First-principles data

HISS gives Zn4Pd4ScYSr2 in C2/m, no. 12 a calculated band gap of 0.00 eV.